First-principles data

According to DFT-r2SCAN, trigonal calcium titanium ruthenium oxide (CaTiRuO6) (P-3) has an unsigned quadrupole coupling constant (QCC) of Ru of 20.0 MHz and a position of the highest-frequency peak in the ruthenium NQR spectrum of 6.01 MHz. At the r²SCAN+rVV10 level, trigonal BaSrNi3 intermetallic (P3m1) shows an unsigned quadrupole coupling constant (QCC) of Sr of 35.9 MHz and a position of the highest-frequency peak in the strontium NQR spectrum of 5.98 MHz. At the DFT-r2SCAN level, tetragonal rubidium potassium rhodium fluoride (Rb2KRhF6) (I4/m) shows an unsigned quadrupole coupling constant (QCC) of K of 0.296 MHz, a position of the highest-frequency peak in the potassium NQR spectrum of 0.148 MHz, a Vzz at the Rh nucleus of 0.38 ×10²¹ V/m² and an asymmetry parameter of the electric field gradient at Rh of 0.00. At the DFT-r2SCAN level, tetragonal MgTiCo2 intermetallic (P4/mmm) shows an unsigned quadrupole coupling constant (QCC) of Ti of 17.1 MHz, a position of the highest-frequency peak in the titanium NQR spectrum of 3.66 MHz, a Vzz at the Co nucleus of -0.92 ×10²¹ V/m², an asymmetry parameter of the electric field gradient at Co of 0.00, an unsigned quadrupole coupling constant (QCC) of Co of 9.37 MHz and a position of the highest-frequency peak in the cobalt NQR spectrum of 2.01 MHz. According to r²SCAN+U, CaCrP4O12 (C2/c) has an unsigned quadrupole coupling constant (QCC) of Cr of 22.8 MHz and a position of the highest-frequency peak in the chromium NQR spectrum of 11.4 MHz. At the DFT-r2SCAN level, orthorhombic MgCuAl4 intermetallic (Cmcm) shows an unsigned quadrupole coupling constant (QCC) of Cu of 4.98 MHz and a position of the highest-frequency peak in the copper NQR spectrum of 2.49 MHz. At the DFT-r2SCAN level, orthorhombic TiV2Ga intermetallic (Cmcm) shows an unsigned quadrupole coupling constant (QCC) of Ga of 30.6 MHz and a position of the highest-frequency peak in the gallium NQR spectrum of 15.3 MHz. At the DFT-r2SCAN level, tetragonal magnesium ruthenium silicide (MgRu2Si2) (I4/mmm) shows an unsigned quadrupole coupling constant (QCC) of Ru of 96.9 MHz, a position of the highest-frequency peak in the ruthenium NQR spectrum of 29.1 MHz, a Vzz at the Si nucleus of 0.26 ×10²¹ V/m² and an asymmetry parameter of the electric field gradient at Si of 0.00. According to DFT-r2SCAN, orthorhombic LaEuPd2 intermetallic (Amm2) has an unsigned quadrupole coupling constant (QCC) of Eu of 13.6 MHz and a position of the highest-frequency peak in the europium NQR spectrum of 4.02 MHz. According to DFT-r2SCAN, ZrRuGa (P-62m) has an unsigned quadrupole coupling constant (QCC) of Ru of 89.5 MHz and a position of the highest-frequency peak in the ruthenium NQR spectrum of 26.9 MHz. At the r²SCAN+U level, monoclinic cobalt platinum chromium oxide (CoPtCrO6) (C2/c) shows an unsigned quadrupole coupling constant (QCC) of Cr of 14.0 MHz and a position of the highest-frequency peak in the chromium NQR spectrum of 7.02 MHz. At the DFT-r2SCAN level, monoclinic palladium copper germanide (Pd6Cu2Ge) (C2/m) shows an unsigned quadrupole coupling constant (QCC) of Ge of 34.6 MHz and a position of the highest-frequency peak in the germanium NQR spectrum of 5.49 MHz. At the DFT-r2SCAN level, tetragonal SrTiPt2Zn intermetallic (I-4m2) shows an unsigned quadrupole coupling constant (QCC) of Ti of 4.15 MHz, a position of the highest-frequency peak in the titanium NQR spectrum of 0.890 MHz, a Vzz at the Zn nucleus of 2.62 ×10²¹ V/m², an asymmetry parameter of the electric field gradient at Zn of 0.00, an unsigned quadrupole coupling constant (QCC) of Zn of 7.73 MHz and a position of the highest-frequency peak in the zinc NQR spectrum of 2.32 MHz. At the r²SCAN+U level, orthorhombic cesium lithium tungsten fluoride (Cs2LiWF6) (Pmmn) shows an unsigned quadrupole coupling constant (QCC) of Li of 0.153 MHz, a position of the highest-frequency peak in the lithium NQR spectrum of 0.082 MHz, a Vzz at the W nucleus of 2.84 ×10²¹ V/m² and an asymmetry parameter of the electric field gradient at W of 0.22. At the r²SCAN+U level, orthorhombic CaNa2O9P2V (Pnma) shows an unsigned quadrupole coupling constant (QCC) of Ca of 3.37 MHz, a position of the highest-frequency peak in the calcium NQR spectrum of 0.691 MHz, a Vzz at the V nucleus of -3.23 ×10²¹ V/m², an asymmetry parameter of the electric field gradient at V of 0.38, an unsigned quadrupole coupling constant (QCC) of V of 4.06 MHz and a position of the highest-frequency peak in the vanadium NQR spectrum of 0.858 MHz. At the DFT-r2SCAN level, orthorhombic Mg2ZnSn2 intermetallic (Ibam) shows an unsigned quadrupole coupling constant (QCC) of Zn of 2.84 MHz, a position of the highest-frequency peak in the zinc NQR spectrum of 0.824 MHz, a Vzz at the Sn nucleus of -5.43 ×10²¹ V/m² and an asymmetry parameter of the electric field gradient at Sn of 0.09. At the r²SCAN+rVV10 level, Au2BiSb (Pmmn) shows an unsigned quadrupole coupling constant (QCC) of Sb of 42.2 MHz and a position of the highest-frequency peak in the antimony NQR spectrum of 12.7 MHz. According to DFT-r2SCAN, Ca8Mg2Pd (C2/m) has an unsigned quadrupole coupling constant (QCC) of Pd of 149 MHz and a position of the highest-frequency peak in the palladium NQR spectrum of 44.4 MHz. According to DFT-r2SCAN, hexagonal tantalum vanadium boride (TaV2B6) (P6/mmm) has an unsigned quadrupole coupling constant (QCC) of V of 2.71 MHz, a position of the highest-frequency peak in the vanadium NQR spectrum of 0.581 MHz, a Vzz at the B nucleus of -0.31 ×10²¹ V/m², an asymmetry parameter of the electric field gradient at B of 0.38, an unsigned quadrupole coupling constant (QCC) of B of 0.306 MHz and a position of the highest-frequency peak in the boron NQR spectrum of 0.157 MHz. At the DFT-r2SCAN level, NaAlMo2O8 (P-3m1) shows an unsigned quadrupole coupling constant (QCC) of Al of 0.666 MHz, a position of the highest-frequency peak in the aluminum NQR spectrum of 0.200 MHz, a Vzz at the Mo nucleus of 3.46 ×10²¹ V/m², an asymmetry parameter of the electric field gradient at Mo of 0.00, an unsigned quadrupole coupling constant (QCC) of Mo of 1.84 MHz and a position of the highest-frequency peak in the molybdenum NQR spectrum of 0.553 MHz. At the DFT-r2SCAN level, orthorhombic Mn2Cu2Al3 intermetallic (Cmmm) shows an unsigned quadrupole coupling constant (QCC) of Cu of 13.0 MHz and a position of the highest-frequency peak in the copper NQR spectrum of 6.52 MHz. According to DFT-r2SCAN, tetragonal VIr2Zn intermetallic (P4/mmm) has an unsigned quadrupole coupling constant (QCC) of Zn of 2.53 MHz and a position of the highest-frequency peak in the zinc NQR spectrum of 0.758 MHz. At the DFT-r2SCAN level, orthorhombic SrNi2Al5 intermetallic (Immm) shows an unsigned quadrupole coupling constant (QCC) of Ni of 4.64 MHz and a position of the highest-frequency peak in the nickel NQR spectrum of 2.46 MHz. At the DFT-r2SCAN level, hexagonal GaOPSr (P63mc) shows an unsigned quadrupole coupling constant (QCC) of Ga of 14.0 MHz, a position of the highest-frequency peak in the gallium NQR spectrum of 7.02 MHz, a Vzz at the P nucleus of -5.80 ×10²¹ V/m², an asymmetry parameter of the electric field gradient at P of 0.00, a Vzz at the O nucleus of 6.32 ×10²¹ V/m² and an asymmetry parameter of the electric field gradient at O of 0.00. According to DFT-r2SCAN, SrPdAl (P4/nmm) has an unsigned quadrupole coupling constant (QCC) of Al of 1.92 MHz and a position of the highest-frequency peak in the aluminum NQR spectrum of 0.576 MHz. At the r²SCAN+rVV10 level, FeOCl-type INTi shows an unsigned quadrupole coupling constant (QCC) of N of 0.361 MHz, a position of the highest-frequency peak in the nitrogen NQR spectrum of 0.327 MHz, a Vzz at the I nucleus of -23.7 ×10²¹ V/m², an asymmetry parameter of the electric field gradient at I of 0.03, an unsigned quadrupole coupling constant (QCC) of I of 394 MHz and a position of the highest-frequency peak in the iodine NQR spectrum of 118 MHz. According to r²SCAN+rVV10, RbNaBeI4 (P21/m) has an unsigned quadrupole coupling constant (QCC) of Na of 1.03 MHz, a position of the highest-frequency peak in the sodium NQR spectrum of 0.549 MHz, a Vzz at the Be nucleus of 0.046 ×10²¹ V/m², an asymmetry parameter of the electric field gradient at Be of 0.94, an unsigned quadrupole coupling constant (QCC) of Be of 0.059 MHz and a position of the highest-frequency peak in the beryllium NQR spectrum of 0.034 MHz. According to DFT-r2SCAN, monoclinic rubidium nickel uranium sulfide (RbNiUS4) (P21/m) has an unsigned quadrupole coupling constant (QCC) of Ni of 24.5 MHz and a position of the highest-frequency peak in the nickel NQR spectrum of 12.9 MHz. According to r²SCAN+rVV10, rhombohedral cesium beryllium antimonide (Cs4BeSb2) (R-3m) has an unsigned quadrupole coupling constant (QCC) of Sb of 50.3 MHz and a position of the highest-frequency peak in the antimony NQR spectrum of 15.1 MHz. At the DFT-r2SCAN level, Ti4CuGa5 (P4/m) shows an unsigned quadrupole coupling constant (QCC) of Cu of 10.0 MHz and a position of the highest-frequency peak in the copper NQR spectrum of 5.01 MHz. At the DFT-r2SCAN level, Sc5Co2Ga (I4/mcm) shows an unsigned quadrupole coupling constant (QCC) of Ga of 1.61 MHz and a position of the highest-frequency peak in the gallium NQR spectrum of 0.862 MHz. At the DFT-r2SCAN level, orthorhombic Al3Au2HfRhZr2 (Amm2) shows an unsigned quadrupole coupling constant (QCC) of Zr of 22.8 MHz, a position of the highest-frequency peak in the zirconium NQR spectrum of 6.34 MHz, a Vzz at the Rh nucleus of -6.05 ×10²¹ V/m² and an asymmetry parameter of the electric field gradient at Rh of 0.05.